crystal; space group; system; method; remark; result
strontium lanthanum iridium oxide Sr2LaIrO6; No. 12; 193Ir nuclear gamma resonance (NGR) spectrum; r2SCAN; -; "electric quadrupole splitting at the iridium nucleus 4.06 mm/s; electric field gradient Vzz at Ir 26.3 ×10²¹ V/m²; EFG asymmetry parameter η at the Ir site 0.01"
SnMoO4; I41md; -; r2SCAN; -; "Sn root mean square displacement (1D RMSD) at 298 K 0.054 Å; Mo root mean square displacement (1D RMSD) at 298 K 0.052 Å; O root mean square displacement (1D RMSD) at 298 K 0.072 Å"
strontium iron palladium phosphide SrFePdP; No. 129; -; r²SCAN+SOC; -; "orbital moment μL of Fe with magnetisation parallel to [1 −1 0] 0.053 μB; Fe orbital magnetic moment (spin quantization axis along c) 0.049 μB"
rhombohedral BiI3 (0001) covered by cubic BaO (100); -; -; r²SCAN+rVV10 with HSE06 band edges; this method missed its lab check; CBO (BaO relative to BiI3) 3.15 eV
argutite (GeO2); -; missing germanium atom (v(Ge)); r²SCAN with HSE06 band edges; -; "number of unpaired spins in charge state +2 2; number of unpaired spins in charge state +1 1; number of unpaired spins in charge state 0 0.00; number of unpaired spins in charge state -2 2; number of unpaired spins in charge state -3 1; number of unpaired spins in charge state -4 0.00"
yttrium aluminum germanide Y5Al2Ge; No. 140; -; r2SCAN; -; number of electrons outside the atoms per formula unit 0.12
rhombohedral Ni3S2 (10-11) deposited on hexagonal CaAgP (10-10); -; -; r²SCAN+rVV10; this method failed a lab check: work of separation; ideal work of separation (W_sep) 1.54 J/m^2
HfSiSe; No. 129; conduction electrons; HSE06+SOC; -; absolute Seebeck coefficient S(T = 300 K) at doping level N = 1e+21 cm⁻³ 0 uV/K
Nb2Co2Ir; P4/mbm; -; r²SCAN+SOC; -; Co orbital magnetic moment (spin quantization axis along c) 0.043 μB
P4/mmm K2PtCl4(100) on C2/m BiSe2(10-1); -; -; r²SCAN+rVV10 with HSE06 band edges; -; "VBO (K2PtCl4 relative to BiSe2) -0.70 eV; CBO (K2PtCl4 relative to BiSe2) 1.67 eV"
bismuth copper oxide BiCuO2; No. 12; free holes; HSE06+SOC; -; "absolute Seebeck coefficient S(T = 300 K) at doping level N = 1e+18 cm⁻³ 738 uV/K; absolute Seebeck coefficient S(T = 300 K) at doping level N = 1e+19 cm⁻³ 540 uV/K; absolute Seebeck coefficient S(T = 300 K) at doping level N = 1e+20 cm⁻³ 342 uV/K; absolute Seebeck coefficient S(T = 300 K) at doping level N = 1e+21 cm⁻³ 145 uV/K"
barium strontium oxide Ba3Sr4O7; No. 71; fluorine dopant on an oxygen site (F(O)), on the 4j site with fractional coordinates 0.5, 0, 0.07; r²SCAN with HSE06 band edges; further charges may be stable; (+/0) thermodynamic transition level above the valence band edge 3.85 eV
sodium platinum boride NaPt3B; No. 191; -; r2SCAN; -; "electric field gradient Vzz at Pt 12.7 ×10²¹ V/m²; EFG asymmetry parameter η at the Pt site 0.52; electric field gradient Vzz at B -0.18 ×10²¹ V/m²; B quadrupolar coupling magnitude 0.174 MHz; maximum boron nuclear quadrupole resonance (NQR) frequency 0.087 MHz"
AgIn(SO4)2; No. 12; missing oxygen atom (v(O)), Wyckoff position 4i (0.27, 0, 0.11); r²SCAN with HSE06 band edges; further charges may be stable; "(2+/0) thermodynamic transition level above the valence band edge 0.54 eV; (2+/0) thermodynamic transition level below the conduction band edge 3.77 eV"
I-42d ZnSnAs2(101) on I-42d AgInSe2(101), fit 2; -; -; r²SCAN+rVV10 with HSE06 band edges; this method missed its lab check; "VBO (ZnSnAs2 relative to AgInSe2) 0.45 eV; CBO (ZnSnAs2 relative to AgInSe2) 0.21 eV"
t-ZrO2 (001) covered by tetragonal BaTiO3 (100); -; -; r²SCAN+rVV10 with HSE06 band edges; -; "VBO (BaTiO3 relative to ZrO2) 1.04 eV; CBO (BaTiO3 relative to ZrO2) -1.36 eV"
iridium indium germanide IrInGe; No. 62; 193Ir nuclear gamma resonance (NGR) spectrum; r2SCAN; -; "electric quadrupole splitting at the iridium nucleus -2.25 mm/s; electric field gradient Vzz at Ir -14.0 ×10²¹ V/m²; EFG asymmetry parameter η at the Ir site 0.50"
intermetallic CoIn; No. 191; -; r²SCAN+SOC; -; "MCA constant -0.25 MJ/m³; magnetic anisotropy energy (MAE) -0.055 meV per magnetic atom"
Na3Y(CO3)3; No. 40; -; r2SCAN; -; "√⟨u_a²⟩ of Na at 298 K 0.131 Å; b-axis RMS displacement of Na at 298 K 0.097 Å; root-mean-square displacement of sodium along the c axis at 298 K 0.124 Å; √⟨u_a²⟩ of Y at 298 K 0.076 Å; b-axis RMS displacement of Y at 298 K 0.072 Å; root-mean-square displacement of yttrium along the c axis at 298 K 0.079 Å"
CaPtZn2Si; Imm2; -; r2SCAN; -; "electric field gradient Vzz at Pt -4.94 ×10²¹ V/m²; EFG asymmetry parameter η at the Pt site 0.96"
Ba2BN2F; No. 62; silicon dopant on a boron site (Si(B)); r²SCAN with HSE06 band edges; -; (-/2-) thermodynamic transition level below the conduction band edge 0.15 eV
intermetallic Y2AuSn; No. 38; 197Au nuclear gamma resonance (NGR) spectrum; r2SCAN; -; "electric quadrupole splitting at the gold nucleus -1.05 mm/s; electric field gradient Vzz at Au -9.10 ×10²¹ V/m²; EFG asymmetry parameter η at the Au site 0.73"
LaPdSbO6; No. 149; palladium antisite on the lanthanum site (Pd(La)); r²SCAN with HSE06 band edges; -; (2-/3-) thermodynamic transition level below the conduction band edge 0.31 eV
Ba2BiSbO6; No. 148; fluorine dopant on an oxygen site (F(O)); r²SCAN with HSE06 band edges; -; "ΔEb (classical, nonradiative hole capture, q = -1) 0.11 eV; PL band maximum ħω_max for radiative capture of a VBM hole in charge state -1 0.71 eV"